Simulation summary

When a-Ge25As10Se65 (at.%) is calculated with r2SCAN with HSE06's shift (remark: a learned potential made the glass; this method failed a lab check: Tauc gap, between like materials), the theoretical Tauc gap is 1.66 eV.
We ran r2SCAN on a-(SiO2)0.701(Al2O3)0.221(P2O5)0.078 (remark: a learned potential made the glass) and found that its static dielectric constant is 4.75.
We ran r2SCAN with HSE06's shift on amorphous Ta80La9Al6Hf5 oxide (remark: a learned potential made the glass) and found that its theoretical Tauc gap is 4.79 eV and its refractive index at 633 nm is 2.063.
When a-(SiO2)0.405(B2O3)0.157(Al2O3)0.15(TiO2)0.288 is calculated with r2SCAN with HSE06's shift (remark: a learned potential made the glass), the theoretical Tauc gap is 4.61 eV and the refractive index at 633 nm is 1.664.
We ran HSE06 on a-(SiO2)0.882(TiO2)0.092(Sc2O3)0.026 (remark: a learned potential made the glass) and found that its theoretical gap with tail states is 5.02 eV.
We ran r2SCAN with HSE06's shift on a-(SiO2)0.93(CaO)0.07 (remark: a learned potential made the glass) and found that its theoretical Tauc gap is 7.23 eV and its refractive index at 633 nm is 1.492.
We ran r2SCAN+D3 on amorphous Si17Ga6Te43.9Se33.1 (remark: a learned potential made the glass) and found that its formation energy is -0.166 eV/atom.
We ran r2SCAN+rVV10 on a-(Al2O3)0.709(SiO2)0.291 (remark: a learned potential made the glass) and found that its density is 3.049 g/cm³, its Young's modulus is 139 GPa, its mean coordination of the cations is 4.51, its mean bond length is 1.782 Å and its formation energy is -3.16 eV/atom.
When amorphous Ga15Si13Te72 is calculated with r2SCAN+rVV10 (remark: a learned potential made the glass), the density is 5.060 g/cm³, the Young's modulus is 21.6 GPa, the mean coordination is 2.78, the mean bond length is 2.645 Å and the formation energy is -0.0787 eV/atom.
We ran r2SCAN+rVV10 on a-(HfO2)0.749(Ta2O5)0.117(SiO2)0.134 (remark: a learned potential made the glass) and found that its density is 8.071 g/cm³, its Young's modulus is 125 GPa, its mean coordination of the cations is 5.86, its mean bond length is 2.037 Å and its formation energy is -3.45 eV/atom.
We ran r2SCAN+rVV10 on amorphous Ga52Zn48 oxide (remark: a learned potential made the glass) and found that its density is 5.268 g/cm³, its Young's modulus is 98.2 GPa, its mean coordination of the cations is 4.39, its mean bond length is 1.934 Å and its formation energy is -1.80 eV/atom.
When a-(Ta2O5)0.429(PbO)0.571 is calculated with r2SCAN with HSE06's shift (remark: a learned potential made the glass), the theoretical Tauc gap is 4.22 eV and the refractive index at 633 nm is 2.176.
When a-(In2O3)0.342(SnO2)0.47(SiO2)0.188 is calculated with r2SCAN (remark: a learned potential made the glass), the static dielectric constant is 13.9.
We ran r2SCAN+rVV10 on a-Sn11Ge30Te29Se30 (at.%) (remark: a learned potential made the glass) and found that its density is 5.201 g/cm³, its Young's modulus is 23.9 GPa, its mean coordination is 2.82, its mean bond length is 2.623 Å and its formation energy is -0.115 eV/atom.
When a-(B2O3)0.7(Li2O)0.3 is calculated with r2SCAN+rVV10 (remark: a learned potential made the glass), the Young's modulus is 54.0 GPa, the mean bond length is 1.615 Å and the formation energy is -2.52 eV/atom.
When amorphous Sn59Al23Si18 oxide is calculated with r2SCAN (remark: a learned potential made the glass), the static dielectric constant is 10.9.